First-principles data

At the r2SCAN+rVV10 level, the ligand transfer F* + BCl3 → Cl* + BFCl2, which hands Cl to a top Si atom (originally bonded to 3 O and 1 F) on α-cristobalite SiO2(101) with 4.9 F per nm² (1.63 nm² cell) (remark: not checked against measurements) shows an adsorption energy before reaction (negative if bound) of -0.34 eV, a reaction energy from the separated reactants to the separated products of -0.07 eV, a reaction energy from the separated reactants to the adsorbed products, before desorption of -0.41 eV and a reaction energy of the product desorption step of 0.34 eV. According to r2SCAN+rVV10, the reaction Ge2H6(g) → GeH3* + GeH3* (dissociative adsorption) at neighbouring atoms of two dimers in one row (bare Si and bare Si) on Si(001)-(2×1) with all other surface sites capped by H (A = 2.36 nm² per surface cell) (remark: not checked against measurements) has an adsorption energy before reaction (negative if bound) of -0.43 eV and an overall reaction energy, from the separated reactants to the product of -2.72 eV.